Simulation summary

With HSE06, we obtain for the H interstitial neighboring La on the Hf site in monoclinic HfO₂ (#14) (in its lowest form at each charge) (remark: not checked against measurements) a lowest principal value of the elastic dipole (positive if it expands the crystal) (charge 0) of 14.5 eV, a middle principal value of the elastic dipole (positive if it expands the crystal) (charge 0) of 22.7 eV and a highest principal value of the elastic dipole (positive if it expands the crystal) (charge 0) of 23.8 eV.
With rev-vdW-DF2, we obtain for the band of the antisymmetric Ge-O stretch of OH bonded to Ge (one mode per cell) at the reacting site before the step Ge-O-H* + HfCl4 → Ge-O-HfCl3* + HCl (earlier: GeCl4 binds at O-H and loses Cl as HCl, then H2O replaces the grafted group's Cl with OH, releasing HCl (three times)) on (101) surface of α-cristobalite SiO₂ with 4.9 Q³ silanols/nm² (1.6 nm² cell) a mean length of the stretching bonds of 1.762 Å.
Calculations on a Hf atom (bonded to 5 O at 1.99 to 2.18 Å and 1 Zn at 3.06 Å; 2.0 Å from the defect's centre; at the interface) at an O vacancy (charge 0; 0.1 Å into the amorphous HfO2 from the interface) in a stack of non-crystalline HfO₂ layer over a non-crystalline In₃GaZn₂O₈ underlayer with HSE06 (remark: one small model of the interface) yield an intrinsic-atomic-orbital (IAO) charge of Hf (ground state) of 1.24 e.
With rev-vdW-DF2, we obtain for Cp adsorbed on Si-terminated HfSi(210) (axes b < c < a) (remark: this method missed its lab check) a formation energy (against CH4(g) and H2(g)) of 4.41 eV.
Calculations on Ir on the Si site in RhSi (#62) with r2SCAN (remark: not checked against measurements; may not be converged with the cell's size) yield a solution energy (against bulk Ir and bulk Si) of 3.74 eV.
Calculations on CoCp2 adsorbed on Co/Si-terminated CoSi(100) precovered with 5.1 CH3 per nm² (1.56 nm² cell) with r2SCAN+rVV10//rev-vdW-DF2 (remark: the same calculation in rev-vdW-DF2 missed its lab check on clean surfaces; the energy of spin polarization is rev-vdW-DF2's; the slab's lower magnetic state isn't used) yield a change in adsorption energy from the clean surface (positive if weaker) of 0.69 eV.
Calculations on TaI₅ + CH₃CH₂OH → Ta(CH₃CH₂O)I₄ + HI (gas-phase protonolysis) with PW6B95-D3(BJ)//ωB97X-D3(BJ) (remark: the same calculation in ωB97M-V missed its lab check on activation energies) yield an activation enthalpy at 298 K (from separated reactants, singlet path) of -7.3 kJ/mol.
Calculations on Pt on the Zr site in monoclinic ZrO₂ (#14) (net spin 1 μB at charge -3 and 0 μB at charge -4, in a metastable form at charge -3) with DD-r2SCAN + one-dimensional multiphonon theory with HSE06 coupling (remark: it has rearranged away from the named sites; one charge is never the lowest (negative U); the repulsion is overstated; such values missed their lab check badly, and real capture can be far faster) yield a direct multiphonon capture cross-section at 300 K (electron capture at charge -3) of 5.1e-21 cm².
Calculations on an O atom (bonded to 4 Zn; 3.99 Å from the defect) at an O vacancy (charge 0; the missing O was bonded to 1 In and 3 Zn; nearest metals Zn at 1.7 Å, In at 1.8 Å, Zn at 2.1 Å, Zn at 2.2 Å and Zn at 3.2 Å) in amorphous oxide of In and Zn in the atomic ratio 1:5 with HSE06 on r2SCAN geometries (remark: such values missed their lab check; a learned potential made the glass; includes a lasting rearrangement of the glass) yield a quadrupole coupling C_Q of ¹⁷O of 2.45 MHz.
Calculations on HfCl₃I + HI → HfCl₂I₂ + HCl (gas-phase protonolysis) with transition-state theory with Eckart tunneling on PW6B95-D3(BJ)//ωB97X-D3(BJ) (remark: the same calculation in ωB97M-V missed its lab check on rates) yield a log10 of the rate constant in cm³ molecule⁻¹ s⁻¹ (100 °C, high-pressure limit) of -18.1, a log10 of the rate constant in cm³ molecule⁻¹ s⁻¹ (200 °C, high-pressure limit) of -17.1, a log10 of the rate constant in cm³ molecule⁻¹ s⁻¹ (300 °C, high-pressure limit) of -16.3 and a log10 of the rate constant in cm³ molecule⁻¹ s⁻¹ (400 °C, high-pressure limit) of -15.8.
With HSE06 on r2SCAN+rVV10 geometries, we obtain for the AbC BaC-stacked antiparallel heterobilayer of CdI₂-type ZnBr₂ (top) and HfSe₂ (bottom) (sites lettered from the bottom, anions in capitals, strained to a common lattice) (remark: not checked against measurements) a computed band gap of 1.24 eV.
With r2SCAN, we obtain for V migration by the vacancy mechanism in TaN (P-62m) (on Ta's site, paired with a vacancy of Ta) a Bader charge of V (at the transition state) of 1.55 e, a magnetic moment of V (at the transition state) of 0.4 μB, a relaxation volume (at the transition state) of -4.2 Å³ and a shortest V-N distance (at the transition state) of 2.09 Å.